Computed values

* Rb3TeS2 (P-62m): r2SCAN+rVV10 volume 38.4 Å³ per atom
* ZnSbF5 (Cc): r2SCAN shifted to the HSE06 gap onset of direct absorption at 1 per μm 5.59 eV, calculated onset above band gap 0.21 eV, onset of direct absorption at 10 per μm 5.71 eV, direct absorption at 589 nm 0.00 per μm, efficiency of an ideal solar cell 0.5 μm thick by direct absorption 0.0 %